Task: estimate the SevenNet-l3i5 (machine-learned potential) result for Mo2Ru3Ni (P-6m2).
Answer: c44 27.72 GPa, Poisson's ratio from the Hill-averaged bulk and shear moduli 0.413, longitudinal acoustic velocity (polycrystalline average) 5.083 km/s, polycrystalline transverse sound velocity 1.957 km/s and Debye temperature ΘD from the average sound velocity 273.4 K

Task: estimate the PET-MAD-S 1.6 (machine-learned potential) result for AgMo₄TaW₂ (P4/mmm, #123).
Answer: heat of formation 0.20 eV atom⁻¹

Task: estimate the PBEsol result for O₅RbSr₂Ta (Immm, #71) (remark: doubtful: two programs disagree under PBEsol).
Answer: CBM effective mass 1.42 m₀

Q: What does PBEsol+U give for BNbO₄ (I4₁/amd, #141)?
A: The calculated E_gap is 2.65 eV.